{"formula": "Ga2ZrI6", "sg": "P-31m", "xc": "rev-vdW-DF2", "density [g/cc]": 4.72, "E_hull (compound itself excluded from the hull) [meV/atom]": 65}
{"formula": "LuYO3", "sg": "R3c", "xc": "r²SCAN", "density [g/cc]": 7.38, "E_hull (compound itself excluded from the hull) [meV/atom]": 45, "crystal binding energy relative to isolated atoms [eV/atom]": 7.22}